DFT results

Q: What does HSE06@PBE give for the (100) face of plumbous bromide (PbBr2) (P42/mnm, no. 136) (10.6 Å thick layer) (remark: doubtful: the step to a band edge, which was taken from another method's bands, may not hold here)?
A: The ionisation energy is 7.03 eV.

Q: What does DFT (LDA) give for ordered Ga0.5Al0.5N (11-20) (R-3m, no. 166) (8.8 Å thick layer)?
A: The ionisation energy is 4.95 eV.

Q: What does r²SCAN+D4 give for a sheet of brucite MgH2O2 (P-3m1) (1 layer)?
A: The ionisation energy is 4.81 eV.

Q: What does DFT (r2SCAN) give for Cs2PdI6 (100) (I4/mmm, no. 139) (18.5 Å thick layer)?
A: The ionisation energy is 6.17 eV.